Simulation summary

| Formula | Case | Theory | Remark | Binding energy offset of the aluminum 2p3/2 photoemission peak from the substrate's own peak [eV] |
|---|---|---|---|---|
| hydroxylated α-Al2O3(0001), with 15.3 bridging OH per nm² | Al atom (in C6H14AlO2; bonded to 2 O, and to 3 O of the surface) of the adsorbed product of the step O-H* + Al(OiPr)3 → O-Al(OiPr)2* + iPrOH, coverage 0.73 per nm² | PBEsol ΔSCF on r2SCAN+rVV10 geometries | its lab check passed, but had no case like this; the product may have lower forms | 0.42 |